According to r2SCAN with semicore states, a Zn atom (bonded to 4 O at 1.93 to 2.05 Å) in amorphous Ga-Zn mixed oxide with a molar Ga-to-Zn ratio of 1:2 (sample 3, generated by quenching, no defect introduced) (remark: such values missed their lab check; a learned potential made the glass) has a quadrupole coupling C_Q of ⁶⁷Zn of 40.9 MHz.

According to HSE06 on r2SCAN geometries, a Zn atom (bonded to 4 O; 3.67 Å from the defect) at interstitial H (charge -1; as H on metal; nearest metals Ga at 1.7 Å, Ga at 1.8 Å, Ga at 2.8 Å, Ga at 3.0 Å and Ga at 3.6 Å) in amorphous Ga-Zn mixed oxide with a molar Ga-to-Zn ratio of 5:1 (remark: such values missed their lab check; a learned potential made the glass; usually not the lowest form at this charge; includes a lasting rearrangement of the glass) has a quadrupole coupling C_Q of ⁶⁷Zn of -13.5 MHz.

At the r²SCAN level, a Zn atom (bonded to 4 O; 3.64 Å from the defect) at an O vacancy (charge 0; the missing O was bonded to 4 Zn; nearest metals Zn at 1.6 Å, Zn at 1.7 Å, Zn at 1.8 Å, Zn at 2.5 Å and In at 3.0 Å) in amorphous In-Zn mixed oxide with a molar In-to-Zn ratio of 1:5 (remark: such values missed their lab check; a learned potential made the glass; it may ionize in a larger cell; the sign means little, as η is near 1) shows a quadrupole coupling C_Q of ⁶⁷Zn of -36.5 MHz and a field-gradient asymmetry η of 0.90.

At the HSE06 on r2SCAN geometries level, a Zn atom (bonded to 3 O; 3.49 Å from the defect) at an O vacancy holding one H (charge +1; as H on metal; the missing O was bonded to 4 Zn; nearest metals Zn at 1.8 Å, Zn at 1.9 Å, Zn at 2.6 Å, Zn at 2.7 Å and Zn at 3.1 Å) in amorphous Ga-Zn oxide (Ga:Zn = 1:5) (remark: such values missed their lab check; a learned potential made the glass) shows a quadrupole coupling C_Q of ⁶⁷Zn of 53.1 MHz.

At the LAK on r2SCAN geometries level, a Zn atom (bonded to 4 O at 1.93 to 2.03 Å) (the higher in coupling of 2 such) in amorphous In-Zn oxide (In:Zn = 2:1) (defect-free, quenched sample 4) (remark: such values missed their lab check; a learned potential made the glass; the sign means little, as η is near 1) shows a quadrupole coupling C_Q of ⁶⁷Zn of 17.1 MHz.

According to HSE06 on r2SCAN geometries, a Zn atom (bonded to 4 O and 1 H; to 5 O without the defect; 1.99 Å from the defect) at an O vacancy holding two H (charge +2; as one H on metal and a hydroxyl; the missing O was bonded to 1 In and 3 Zn; nearest metals Zn at 1.7 Å, In at 1.9 Å, Zn at 2.2 Å, Zn at 2.7 Å and In at 3.3 Å) in amorphous In-Zn oxide (In:Zn = 1:2) (remark: such values missed their lab check; a learned potential made the glass) has a quadrupole coupling C_Q of ⁶⁷Zn of -12.1 MHz.

According to r2SCAN with semicore states, a Zn atom (bonded to 4 O at 1.91 to 2.06 Å) in amorphous In-Ga-Zn oxide (In:Ga:Zn = 3:1:1) (defect-free, quenched sample 7) (remark: such values missed their lab check; a learned potential made the glass) has a quadrupole coupling C_Q of ⁶⁷Zn of -20.0 MHz.

At the LAK on r2SCAN geometries level, a Zn atom (bonded to 4 O; 3.30 Å from the defect) at an O vacancy (charge +2; the missing O was bonded to 2 Ga and 2 Zn; nearest metals Ga at 2.0 Å, Zn at 2.4 Å, Ga at 2.8 Å, Zn at 2.9 Å and Zn at 3.3 Å) in amorphous mixed oxide of indium, gallium and zinc in the atomic proportions 1:4:1 (remark: such values missed their lab check; a learned potential made the glass) shows a quadrupole coupling C_Q of ⁶⁷Zn of 16.8 MHz.